DFT results

* Nb4V2Si5 (Ibam), r2SCAN structure, axes c < a < b: r2SCAN with spin–orbit coupling specific Sharvin conductance, (001) plane 0.404 ×10¹⁵ S/m², specific Sharvin conductance, (100) plane 0.364 ×10¹⁵ S/m², specific Sharvin conductance, (010) plane 0.266 ×10¹⁵ S/m², specific Sharvin conductance, (110) plane 0.353 ×10¹⁵ S/m², specific Sharvin conductance, (101) plane 0.410 ×10¹⁵ S/m², specific Sharvin conductance, (011) plane 0.401 ×10¹⁵ S/m²
* bare Ru(0001), reaction Hf(NO3)4 → HfN4O12* (with its ring open) at a full inhibitor layer of (dimethylamino)trimethylsilane (bound by SiMe3(NMe2) → SiC5H14N* + ½ H2; 1.9 per nm²), 1.57 nm² cell: optB88-vdW//r2SCAN+rVV10 (remark: not checked against measurements; other bonds change too; the inhibitors move aside, over an unknown barrier) ΔE, separated reactants → adsorbed products -4.96 eV
* diamond cubic Si (Fd-3m), Al on Si's site next to interstitial Ni, charge 0, spin 1/2, about Cs symmetry, nucleus: Si with 1 Ni at 2.32 Å and 4 Si at 2.35 to 2.45 Å, 2.32 Å from the atom with the most spin: r2SCAN on HSE06 geometries ∫(ρ↑ − ρ↓) dV over the atom's Voronoi cell 0.064 electrons
* zinc blende GaN with Ca on 4.17% of the cation sites and Hf on 4.17% of the cation sites, stress-free, one quasi-random Ga44Ca2Hf2N48 cell: LDA (remark: not checked against measurements) a lattice parameter 4.503 Å
* GaF3(01-12) at its fivefold site, ligand transfer F* + SiCl2(CH3)2 → Cl* + SiFCl(CH3)2, which hands Cl to a top Ga atom (originally bonded to 5 F), 2.01 nm² cell: HSE06-D3(BJ)//r2SCAN+rVV10 (remark: not checked against measurements; the ligand ends on another atom) net reaction energy including product desorption, relative to the separated reactants -0.69 eV, desorption energy of the volatile product 0.74 eV
* amorphous SiO2 with 4.1 Si-CH3 groups/nm², C atom (in a molecule with no bond to the surface; bonded to 2 H, O and C; one of 3 alike) of intact adsorbed (3-aminopropyl)triethoxysilane, surface concentration Γ = 0.69 nm⁻²: r2SCAN on r2SCAN+rVV10 geometries (remark: one small patch, and a learned potential made the glass) initial-state Bader charge of C (no core hole) 0.52 e, atoms-in-molecules (AIM) charge on C with the core vacancy present and its charge counted -0.55 e, adsorbate Bader electron gain in the core-hole state (overstates charge transfer) 0.04, range (max − min) of C 1s shifts over like atoms in the initial-state approximation 0.32 eV
* B1 magnesium monoxide, Zr-for-Mg substitution, defects of charge +2 at 1 × 10²⁰ cm⁻³, no scattering by free electrons or holes: PBEsol (partly with r2SCAN force constants) + T-matrix and Boltzmann transport (remark: the same calculation in r2SCAN missed its lab check on dopants that give free carriers; the defect's scattering is probably a little low) mean defect scattering rate of 2 THz phonons 0.79 ns⁻¹, mean defect scattering rate of 3 THz phonons 5.4 ns⁻¹, mean defect scattering rate of 4 THz phonons 40 ns⁻¹, mean defect scattering rate of 6 THz phonons 160 ns⁻¹, mean defect scattering rate of 8 THz phonons 100 ns⁻¹, mean defect scattering rate of 12 THz phonons 200 ns⁻¹
* Si–H oxidation reaction between SiHF2-H and H2O2 in water, reactants plus 3 explicit H2O, etchant conc. 1 M, multistep oxidative route: PBE0-D3(BJ)/SMD//B3LYP-D4 (remark: this method missed its lab check) complexation free energy at 25 °C (reactant complex minus separated reactants) 23.7 kJ mol⁻¹, first transition-state free energy with respect to infinitely separated reactants (silicon–oxygen bond formation and hydrogen transfer, 25 °C) 31.7 kJ mol⁻¹, free energy ΔG of the reaction intermediate referenced to infinitely separated reactants (adduct, 25 °C) 27.2 kJ mol⁻¹, Gibbs energy of the second transition state relative to the separated reactants (Si-O forms, H-O forms, Si-H breaks, O-O breaks and H transfer, 25 °C) 68.7 kJ/mol, free energy of the product complex with respect to the isolated reactants at 25 °C -437.7 kJ mol⁻¹
* gas-phase dissociation CuCp(PMe3) → CuCp + PMe3: PBE0-D3(BJ)//ωB97X-D3(BJ) (remark: not checked against measurements) bond cleavage energy at 0 K 2.31 eV
* the gas-phase dissociation HfCpBr → HfCp + Br: r2SCAN-D4//ωB97X-D3(BJ) (remark: not checked against measurements; a ground state's spin is unsure) bond cleavage energy at 0 K 4.93 eV
* non-crystalline HfO2 with 6.7 surface OH groups per square nanometer, reaction O-[C3H9Si]* + HfCp2Me2 → O-Hf(C5H5)2Me* + [C3H9Si]Me (HfCp2Me2 = bis(cyclopentadienyl)dimethylhafnium) at a full inhibitor layer of (dimethylamino)trimethylsilane (bound by SiMe3(NMe2) + H* → SiC3H9* + C2H7N; 2.5 per nm²), less one molecule per cell,, slab cell with a surface area of 1.19 nm²: rev-vdW-DF2//r2SCAN+rVV10 (remark: not checked against measurements; one patch of a glass that a learned potential made) ΔE, separated reactants → adsorbed products 0.31 eV, energy of the separated products relative to the separated reactants -0.93 eV
* amorphous SiN:H containing 20 at.% hydrogen (modeled as Si44N62H26), one Ne atom, site of lowest insertion energy in one supercell, nearest atom of the unperturbed glass 2.65 Å from its center, tightest contact Ne–H 2.65 Å: r2SCAN on r2SCAN+rVV10 geometries (remark: not checked against measurements; the glass is a bond-switching model) ΔE_sol (free gas → dissolved state, negative if exothermic) -0.06 eV
* underdense amorphous InGaZnO4 of density 5.53 g/cm³, O atom (bonded to 2 In and 2 Ga; 3.20 Å from the defect) at an O vacancy holding one H (charge +1; as H on metal; the missing O was bonded to 2 In and 1 Zn; nearest metals In at 2.1 Å, In at 2.1 Å, Zn at 2.7 Å, Zn at 3.6 Å and Zn at 3.6 Å): HSE06 on r2SCAN geometries (remark: such values missed their lab check; a learned potential made the glass) ¹⁷O quadrupolar coupling constant C_Q 1.58 MHz
* clean W(110), tetraisopropoxohafnium adsorbed on a full inhibitor layer of acetic acid (bound by AcOH → C2H3O2* + ½ H2; 7.4 per nm²), less one molecule per cell,, slab cell with a surface area of 1.48 nm²: transition-state theory on optB88-vdW//r2SCAN+rVV10 (remark: not checked against measurements; with estimated vibrations) log10 of the rate constant for non-dissociative desorption in s⁻¹ at 150 °C 9.0, log10 of the rate constant for non-dissociative desorption in s⁻¹ at 250 °C 11.1, log10 of the rate constant for non-dissociative desorption in s⁻¹ at 350 °C 12.5
* beta-carborundum, Hf-for-C substitution, neutral charge state, relaxed off-site Hf, interstitial-vacancy-like configuration: HSE06 (partly with r2SCAN force constants) + T-matrix and Boltzmann transport (remark: the same calculation in r2SCAN missed its lab check; may not be converged in the phonon mesh; rough, as it's largely extrapolated to long waves; from a small supercell, whose images affect the defect strongly) k_L (300 K, defect conc. 1e21 cm⁻³) 34.8 W/m-K
* Pb-doped tetragonal (P42/nmc) ZrO2 with Pb on 9.38% of cation sites and compensating vacancies on 4.69% of O sites, σ = 0, single SQS configuration, Zr29Pb3O61: r2SCAN+rVV10 (remark: not checked against measurements; the tetragonal cell is distorted, and is tetragonal only on average) ⟨ε_∞⟩ 5.22
* Cu2LuSi2 (I4/mmm), cell and coordinates from the r²SCAN meta-GGA: HSE06 + Boltzmann transport with a constant mean free path (remark: the same calculation in r2SCAN missed its lab check) initial slope dρ_H/dB of the ordinary Hall resistivity for B ∥ a at 295 K (negative if electron-like) 2.40 ×10⁻¹⁰ m³/C, R_H (ordinary, B → 0, B ∥ c, T = 295 K, negative if electron-like) 0.804 ×10⁻¹⁰ m³/C, directionally averaged low-field Hall coefficient R_0 at T = 295 K 1.87 ×10⁻¹⁰ m³/C
* 2H-tungsten(IV) sulfide, C–H complex (C_S–H_i), 2H polytype, at the measured lattice, charge -1, C3v symmetry, atom: the defect's C, with 1 H and 3 W as neighbours: r²SCAN Einstein frequency along the stiffest axis (all other atoms fixed) 1070 1/cm, second-highest vibrational wavenumber from the single-atom partial Hessian (all other atoms frozen) 608 1/cm, lowest vibrational wavenumber from the single-atom partial Hessian (all other atoms frozen) 605 1/cm
* a regular Si-O bond near the interface of SiO2 on Si0.75Ge0.25(001) strained to Si, 0.6 Å into the Si0.75Ge0.25 from interface 1, total charge 0, reaction: Si-O + H2O → Si-OH + H-O: RPBE (remark: one path at one site in one model; the products have a lower arrangement; not checked against measurements) barrier height for the reverse reaction 0.15 eV, reaction energy, ΔE 1.39 eV
* rock-salt phase of GaN containing 8.33 at.% Zn (cation basis) and 8.33 at.% O (anion basis), σ = 0, single SQS configuration, Ga44Zn4N44O4: LDA (remark: not checked against measurements) a lattice parameter 4.191 Å
* formation of the Se(CF3)⁺/Cl⁻ ion pair in electron collisions with free Se(CF3)Cl molecules: r2SCAN-D4//ωB97X-D3(BJ) (remark: not checked against measurements) 0 K thermochemical threshold energy 8.94 eV
* gas-phase dissociative electron attachment e⁻ + RhCp(CO)(PF3) → RhCp(CO)⁻ + PF3: PBE0-D3(BJ)//ωB97X-D3(BJ) (remark: not checked against measurements) 0 K thermochemical threshold energy 0.94 eV
* removal of one neutral fluorine atom from a free, rearranged CoHF2⁺ ion to leave CoHF⁺: ωB97M-V//ωB97X-D3(BJ) (remark: not checked against measurements; spin-contaminated) dissociation energy at 0 K 6.14 eV
* aqueous speciation reaction [Si(H3SiO4)(OH)3] + H4SiO4 = [Si(H3SiO4)2(OH)2] + H2O, ligand, in any protonation state: silicate: ωB97M-V/SMD//B3LYP-D4 with no outer waters (remark: not checked against measurements, and ωB97M-V/SMD's mean absolute error on binding constants is 8.1 log units) log_10 K (25 °C) 1.1, standard Gibbs free energy of reaction at 25 °C -6.1 kJ mol⁻¹
* gaseous GeH3(NEt2): PBE0-D3(BJ) shortest Ge-H distance, centre to ligand 1.527 Å, longest center-to-ligand Ge-H distance 1.540 Å, Ge-N bond length (central atom to ligand) 1.840 Å, central Ge atomic charge from intrinsic atomic orbitals 0.60 e, net atomic charge of the central germanium atom by Bader partitioning 1.59 e
* amorphous Si3N4 with 4.3 NH2 and 4.3 NH per nm², reaction N-H* + MoO2Cl2 → N-MoO2Cl* + HCl at a full inhibitor layer of benzenethiol (bound by PhSH + NH2* → C6H5S* + NH3; 3.4 per nm²), 1.16 nm² cell, gas at 10 Pa: transition-state theory on HSE06-D3(BJ)//r2SCAN+rVV10 (remark: not checked against measurements; its edge-sharing tetrahedra may be unusually reactive; one patch of a glass that a learned potential made; the slab has a lower form; with estimated vibrations) log10 of the net rate per site in s⁻¹ at 250 °C, ignoring competing reactions -6.5, log10 of the net rate per site in s⁻¹ at 400 °C, ignoring competing reactions -5.2, log10 of the net rate per site in s⁻¹ at 550 °C, ignoring competing reactions -4.3
* Gd–Ge co-doped polar o-phase ZrO2 (Pca2_1) with Gd on 6.25% and Ge on 3.12% of cation sites, compensated by vacancies on 1.56% of O sites, fully relaxed, one Zr29Gd2GeO63 SQS, lowest unconstrained polarization switching pathway found for 32 f.u.: r²SCAN (remark: not checked against measurements; its saddle is one of uniform reversal) ΔE_sw (switching barrier) 25.4 meV per formula unit
* the first transition state in the aqueous cleavage of the Si-O bond of Si(CH3)-O at a corner of the cage Si4O6, whose other corners bear H (a cluster model of a low-k organosilicate) by OH⁻, 3 further explicit waters, etchant at 1 mol/L, associative path; at this point: Si-O forms: B3LYP-D4/C-PCM length of the Si–O bond to the leaving group 1.696 Å, magnitude of the imaginary frequency ν‡ 110 1/cm, incipient Si–O bond length 2.862 Å, angle θ between the incipient bond and the bond to the leaving group (LG) 174 °
* zircon (ZrSiO4), interstitial H atom, lowest-energy configuration for each charge state: HSE (remark: not checked against measurements) ε(+1/-1) − E_VBM at ΔV/V = -1.5% (hydrostatic) 4.759 eV, ε(+1/-1) − E_VBM at ΔV/V = +1.5% (hydrostatic) 4.739 eV, thermodynamic transition level ε(+1/-1) relative to the valence band maximum under -2% biaxial strain in the (001) plane 4.691 eV, thermodynamic transition level ε(+1/-1) relative to the valence band maximum under +2% biaxial strain in the (001) plane 4.794 eV, Fermi level above E_V at which the stable charge state changes between +1 and -1, for the lowest-energy defect orientation at -1% strain under uniaxial stress along [100] 4.742 eV, Fermi level above E_V at which the stable charge state changes between +1 and -1, for the lowest-energy defect orientation at +1% strain under uniaxial stress along [100] 4.769 eV
* Si-terminated TiSi(210) (lattice constants b < c < a) with adsorbed SiI2CH3: r2SCAN+rVV10//rev-vdW-DF2 (remark: the same calculation in rev-vdW-DF2 missed its lab check; some starts fell apart, so it may be short-lived) formation energy (gas-phase reference states: CH4, SiH4, HI, H2) -3.14 eV
* gaseous Rh(EtCp)(C2H4), name: (ethylcyclopentadienyl)(ethylene)rhodium: ωB97M-V//ωB97X-D3(BJ) (remark: not checked against measurements) vertical ionization energy 6.80 eV, IE_ad 6.43 eV, E(neutral) − E(anion) with both at the neutral equilibrium geometry 0.52 eV, adiabatic electron affinity (AEA) 1.00 eV, negative-ion vertical detachment energy 1.43 eV
* AlSb (F-43m), B on Sb's site, charge -2: r²SCAN B self-force constant (same in all directions) 12.3 eV/Å²